formula; system; method; remark; result
corundum (Al2O3); Ga_Al-Zr_Al complex, charge 0, spin 1/2, about C1 symmetry, nucleus: Ga with 6 O at 1.89 to 2.08 Å, part of the defect, 2.85 Å from the atom with the most spin; hybrid DFT (HSE06); "this charge is never the stable one; the isotropic part lacks core polarization"; "smallest-magnitude principal value of the ⁶⁹Ga hyperfine tensor -6.74 MHz; gallium-69 hyperfine parameter along the principal axis of second-strongest coupling -9.33 MHz; ⁶⁹Ga principal hyperfine coupling constant (largest in magnitude) -9.46 MHz"
α-cristobalite SiO2(101) surface with 4.9 single silanol groups/nm²; "reaction O-GaMe2* + N2O → O-GaMe(OMe)* + N2 (oxidant's insertion; following O-H* + GaMe3 → O-GaMe2* + CH4; the grafted Ga is bonded to one O and one OH of the surface), computational cell spanning 1.63 nm^2"; r2SCAN+rVV10; not checked against measurements; "adsorption energy E_ads of the reactant (negative = exothermic) -0.29 eV; reaction energy with reactants and products at infinite separation -2.80 eV; reaction energy from isolated reactants to adsorbed products (before desorption) -2.93 eV; energy required to desorb the gaseous product 0.13 eV"
sp²-bonded a-BN; reaction B-N + HBr → B-Br + H-N of one molecule with one B-N bond, TS for attack on B at one typical site: 1.48 Å bond, B with 3 N neighbors, leaving N with 3 B neighbors, angles to the bond 105° and 108°; r2SCAN+rVV10; "the glass is a bond-switching model; the highest of 3 saddles"; "partial charge of the attacked boron from Bader analysis 1.94 e; q_Bader(leaving N) -1.96 e; partial charge (Bader) on the molecule's Br -0.49 e; Bader charge of the transferred hydrogen 0.44 e"
protonolysis reaction Hf(NH2)Cl3(g) + NH3(g) → Hf(NH2)2Cl2(g) + HCl(g); -; ωB97X-D3(BJ); -; "reacting Hf-Cl bond length in reactant 1 2.34 Å; Hf–Cl Mayer bond order in the first reactant (reacting bond) 1.11; q_Hirshfeld(Hf) in the first reactant 0.70 e; length of the reacting H–N bond in the second reactant 1.01 Å; Mayer bond order of the second reactant's reacting hydrogen–nitrogen bond 1.00"